Crystal & Functional & Remark & Result \\
\hline
hydrogen interstitial (H_i) in amorphous In-Ti oxide with In:Ti = 5:1 & HSE06 hybrid DFT & a learned potential made the glass; not checked against measurements; leaves out levels buried in the valence band; some of its traps are shallow in r2SCAN, and may ionise in a larger cell & standard deviation over sites of the filled Kohn-Sham defect level (charge -1, as a hydroxyl beside two trapped electrons) 0.37 eV \\
hydrogen interstitial (H_i) in a-Al-Sn-Zn-O with Al:Sn:Zn = 1:2:4 & DD-PBE0 & a learned potential made the glass; not checked against measurements; leaves out levels buried in the valence band; some of its traps are shallow in r2SCAN, and may ionise in a larger cell & standard deviation over sites of the filled Kohn-Sham defect level (charge -1, as a hydroxyl beside two trapped electrons) 0.53 eV \\
oxygen vacancy in amorphous indium–tungsten oxide (In:W atomic ratio 14:1) & HSE06 hybrid DFT & a learned potential made the glass; probably too shallow; leaves out levels buried in the valence band; some of its traps are shallow in r2SCAN, and may ionise in a larger cell & standard deviation over sites of the filled Kohn-Sham defect level (charge 0) 0.40 eV \\
O vacancy holding one H in amorphous In-Sn oxide (In:Sn = 9:1) & r2SCAN meta-GGA & a learned potential made the glass; not checked against measurements; leaves out levels buried in the valence band; some of its traps are shallow in r2SCAN, and may ionise in a larger cell & standard deviation over sites of the filled Kohn-Sham defect level (charge -1) 0.22 eV \\